Cu substituting for one Si atom at a depth of 5.1 Å in Si-terminated PtSi(011), b < a < c setting | r2SCAN+rVV10 on rescaled rev-vdW-DF2 geometries (remark: the same calculation in rev-vdW-DF2 missed its lab check on pure metals) | reaction energy ΔE for host + Cu(s) → Cu-substituted host + Si(s): 0.49 eV
Zn solute at the Σ5 (210)[001] STGB in bcc Mo, with 1.13 solute atoms per square nanometre | RPBE (remark: the same calculation in r2SCAN missed its lab check) | segregation energy at the most favorable segregation site, referenced to the lowest-energy bulk Mo site (negative means segregation is favorable): -0.52 eV
gas-phase dissociative ionization e⁻ + Htfac → CF3C(OH)CHC(O)CH2⁺ (rearranged) + H + 2 e⁻, parent molecule: trifluoroacetylacetone (enol) | ωB97M-V//ωB97X-D3(BJ) | thermochemical reaction threshold ΔE(0 K): 12.24 eV
an isolated pair of neutral Ar and Te atoms, lowest electronic state found, relative to the separate atoms | scalar-relativistic ωB97M-V (remark: not checked against measurements) | interatomic potential at 2 Å: 3.806 eV | interatomic potential at 2.2 Å: 2.045 eV | interatomic potential at 2.4 Å: 1.329 eV | interatomic potential at 2.6 Å: 0.924 eV | interatomic potential at 2.8 Å: 0.461 eV | interatomic potential at 3 Å: 0.214 eV
Br* on N-precovered, Al/Sc-terminated Al₃Sc(111) (12.1 N/nm²), periodic surface cell of 1.16 square nanometres | r2SCAN+rVV10//rev-vdW-DF2 (remark: the same calculation in rev-vdW-DF2 missed its lab check on clean surfaces; the surface itself rearranges; the layer rearranges into a lower form than its reference; an adsorbed state may be short-lived; the layer has a lower arrangement that the search missed; may include a further rebuilding of the surface) | adsorption energy (negative values indicate binding): -4.32 eV | change in adsorption energy relative to the clean surface (positive = weaker binding): -0.70 eV
beta-Si3N4 (P63/m), interstitial C, charge +3, spin 1/2, about Cs symmetry, nucleus: Si with 4 N at 1.67 to 1.89 Å and 1 C at 2.18 Å, 2.18 Å from the atom with the most spin, mean of 2 alike | HSE06 hybrid DFT | Voronoi atomic spin population ρ: 0.007 electrons | site-projected net spin of s character (PAW sphere): 0.001 electrons | p-projected spin magnetization within the atom's PAW sphere: -0.001 electrons | integrated d spin density inside the atomic PAW sphere: 0.004 electrons
the gas-phase dissociative electron attachment e⁻ + SnH3I → SnH2I + H⁻ | PBE0-D3(BJ)//ωB97X-D3(BJ) (remark: not checked against measurements) | thermochemical reaction threshold ΔE(0 K): 2.38 eV
amorphous InGaZnO4 of low density (5.24 g/cm³), Ga atom (neighbours O at 1.83, 1.84 and 1.87 Å; H at 1.65 Å; nearest metal Zn at 3.10 Å; 1.65 Å from the defect) at an O vacancy holding one H (charge +1; as H on metal; the missing O was bonded to 1 Ga and 2 Zn; nearest metals Ga at 1.9 Å, Zn at 2.1 Å, Zn at 2.2 Å, Zn at 3.0 Å and Ga at 3.0 Å) | HSE06 on r2SCAN geometries (remark: such values missed their lab check; a learned potential made the glass; includes a lasting rearrangement of the glass) | C_Q(⁷¹Ga): -15.0 MHz | electric field gradient asymmetry parameter: 0.45